Q: What does DFT-HSE06 give for hexagonal GaN?
A: The calculated smallest direct gap is 3.247 eV.
Experiment gives it a band gap of 3.4 eV (bulk).

Task: estimate the DFT-HSE06 result for CuSnSb in Pmn21.
Answer: density of states within about 0.2 eV of the Fermi level 0.351 states/eV per atom

Q: What does HISS give for Hg3 S2 Te1 in Imm2, orthorhombic?
A: The calculated band gap is 0.23 eV.

Task: estimate the DFT-r2SCAN result for Au1 Cu1 K2 S2 in C2/m, monoclinic (using the K2AuCuSe2 cell parameters) (remark: without LO-TO splitting).
Answer: top optical phonon 382 cm-1

Task: estimate the DFT-PBEsol result for In1 N8 Sc6 Y1 in Cmmm, orthorhombic.
Answer: hole mass (harmonic mean over directions) 0.387 m_e, shear modulus (Hill average) 140.3 GPa, Young's modulus (Hill average) 341.7 GPa, Poisson's ratio (Hill average) 0.218 and longitudinal speed of sound in a polycrystal 8.668 km/s

Task: estimate the SevenNet-0 (machine-learned potential) result for CaInGe in C2/m (remark: without LO-TO splitting).
Answer: top optical phonon 133 cm-1

Q: What does DFT-PBEsol give for Bi3O4Cl in P4/mmm (remark: without LO-TO splitting)?
A: The top optical phonon is 496 cm-1.

Task: estimate the DFT-HSE06 result for As2 Bi1 La3 in Immm, orthorhombic.
Answer: bulk modulus 62 GPa

Task: estimate the SevenNet-0 (machine-learned potential) result for O1 Sb2 Ti1 Zr1 in C2/m, monoclinic (remark: doubtful: it relaxed to a cell whose proportions differ from the given one's by over 8%).
Answer: energy of formation -1.22 eV/atom

Task: estimate the DFT-PBEsol result for Al1 Ir1 Mg1 Rh1 in F-43m, cubic.
Answer: volume 13.8 Å³/atom

Q: What does PBEsol0+SOC give for Ge1 Si5 Sn4 in I-4m2, tetragonal (under an applied pressure of 8 GPa)?
A: The calculated band gap is 1.15 eV.

Q: What does r2SCAN+SOC give for N1 Ta1 in Pm-3m, cubic?
A: The density of states within about 0.4 eV of the Fermi level is 0.618 states/eV per atom.